Calculated properties

1. TiP2O6F2 (P-3), sheet, 1 layer: LDA+U ionization potential 8.41 eV
2. trigonal Sb4AsTe7 (P-3m1), phosphorus-on-arsenic substitution (PAs), 1/4 substitution: BEEF-vdW ΔE_sub 0.62 eV
3. monoclinic Cd3Al2GaAs3Se3 (Cm): PBEsol+D3 hole eff. mass (directional harmonic avg.) 0.147 m_0
4. hexagonal Co5Ni (P-62m), (10-10) slab, film thickness 11.1 Å: BEEF-vdW (remark: doubtful: it includes the strain energy of another functional's geometry) γ_surf 2.59 J m-2
5. trigonal In2GaP2As (P-3m1), (10-10) slab, film thickness 9.9 Å: mTASK density of states within about 0.2 eV of the Fermi energy 0.142 states/eV per atom
6. monazite-type calcium selenate (P2_1/c), nitrogen-on-oxygen substitution (NO) (site 4 of 4), 1/16 substitution: HSE06 theoretical widest band gap in the vicinity of the Fermi level 2.886 eV, theoretical HOMO-LUMO gap 2.886 eV, net spin magnetisation per cell 1 μ_B, maximum local spin moment 0.630 μ_B
7. rhombohedral NaRhSe2 (R-3m), (11-20) slab, film thickness 3.8 Å: HSE06 (remark: doubtful) vacuum work function 4.44 eV
8. monoclinic MnAsSe4 (C2/m), ultrathin sheet, 1-layer-thick film: rVV10 cleavage energy 0.44 J m-2
9. monoclinic Ba6NO3F2 (C2/m), lanthanum-on-barium substitution (LaBa) (site 2 of 2), 1/18 substitution: BEEF-vdW density of states within about 0.4 eV of the Fermi energy 0.245 states/eV per atom
10. tetragonal V5Mo4 (I4/mmm), neutral molybdenum antisite on the vanadium site (Mo_V) (next to 4 Mo and 4 V), 27-atom simulation cell, Mo-rich chemical potentials: OFR2 (remark: doubtful: it includes the strain energy of another functional's geometry) defect formation enthalpy ΔHf -0.40 eV
11. monoclinic Sb4SeTe5 (Cm), iodine-on-tellurium substitution (ITe) (site 3 of 5), 1/15 substitution: HSE06+D3(BJ) theoretical widest band gap in the vicinity of the Fermi level 0.209 eV, theoretical HOMO-LUMO gap 0.000 eV
12. tetragonal CeNiSb2 (P4/nmm): HSE06 density of states within about 0.2 eV of the Fermi energy 0.492 states/eV per atom
13. orthorhombic ScSeCl (Pmmn), ultrathin sheet, 2-layer stack: HISS theoretical energy gap 2.80 eV
14. trigonal Sr6ZnBi2 (P31m), neutral vacant strontium site (VSr) (11-fold site), 27-atom cell, μi = μi(pure element): optB88-vdW defect formation enthalpy ΔHf 0.71 eV
15. Ni6BSn2 (Fm-3m), (111) surface, 8.7 Å film: PBEsol vacuum work function 4.85 eV
16. YVOSe2 (C2/m), neutral Y vacancy, 30-atom cell: r²SCAN density of states within about 0.4 eV of the Fermi energy 0.345 states/eV per atom, spin polarization ratio near the Fermi energy 86.70 %, net spin magnetisation per cell 9.309 μ_B, maximum local spin moment 1.856 μ_B